Within HSE06, SnCuPdPt (#119) is found to have an electronic density of states near the Fermi level (within about 0.2 eV) of 0.266 states/eV per atom and a Fermi-surface average of v_F of 10.04 10⁵ m/s.

CuRu2W (#40) was studied in r2SCAN+SOC, where its volume per atom equals 14 Å^3/atom.

Within GGA-PBEsol, SnGaSb (#164) is found to have a lowest zone-centre optic mode frequency (negative when imaginary) of 29.20 cm^-1.

Within r²SCAN, Zn2Ag4ScYSr2 (#21) (remark: without LO-TO splitting) is found to have an ω_max(Γ) of 195 cm^-1.

Al2PtNi (#119) was studied in r2SCAN+rVV10, where its volume per atom equals 13 Å^3/atom.

HfGe2 (Cmcm) (-1% uniaxial strain along [001]) was studied in r²SCAN, where its electronic density of states near the Fermi level (within about 0.2 eV) equals 0.274 states/eV per atom, its total energy per atom referenced to zero strain equals 1.112 meV atom⁻¹ and its tension-positive uniaxial stress equals -1.951 GPa.

BiZrY (#129) was studied in OFR2, where its volume per atom equals 26 Å^3/atom.

ZrCdCs2O4 (#82) was studied in GGA-PBEsol, where its effective mass of electrons equals 0.48 mₑ.